First-principles data

| crystal | space group | theory | result | measured |
|---|---|---|---|---|
| mazorite (tribarium phosphate) | - | r2SCAN+rVV10 | ρ 5.31 g/cc; decomposition energy (negative if stable) -163 meV/atom; energy of cohesion 6.03 eV atom⁻¹ | density = 5.25 g/cm³ |
| monoclinic CaK₂O₆P₂ | No. 12 | r2SCAN | ρ 2.82 g/cc; decomposition energy (negative if stable) -7 meV/atom; energy of cohesion 5.17 eV atom⁻¹ | - |
| tetragonal GaMn₇N₂ | No. 123 | r2SCAN | ρ 6.41 g/cc; decomposition energy (negative if stable) 0 meV/atom; energy of cohesion 3.86 eV atom⁻¹; electronic density of states at the Fermi level N(E_F) 0.45 per eV per atom | - |
| triclinic AgCoF₆ | No. 2 | r2SCAN+U+rVV10 | ρ 4.65 g/cc | - |